First-principles data

AgNiZn2 in P4/mmm / PET-OMat-S (machine-learned potential) / lowest zone-center optical phonon frequency (negative if imaginary): 108.9 cm⁻¹
Li2ZnBrCl3 in Cm / r2SCAN / atomic volume: 24 Å^3/atom
Zr2AgAl in P4/mmm / HSE06 / DOS near E_F (about ±0.2 eV): 0.722 states/eV per atom / mean Fermi speed: 3.964 10⁵ m/s
CdAs2 in I4_122 / DD-r2SCANH / computed VBM–CBM gap: 1.0 eV [measured: band gap = 1.0 eV (approximate value, crystalline)]
PbSiO4 in I-4 / r2SCAN / formation energy from the elements: -1.8 eV per atom
Zn3CdO2SeS in P1 / SevenNet-0 (machine-learned potential) / atomic volume: 18 Å^3/atom
NaIF2 in P6_3/mmc / PET-MAD-S 1.6+D3(BJ) (machine-learned potential) / lowest zone-center optical phonon frequency (negative if imaginary): -54.55 cm⁻¹
Sn5Ge2Si3 in Imm2, -2.4% biaxial strain in the (100) plane / OFR2 / DOS near E_F (about ±0.2 eV): 0.107 states/eV per atom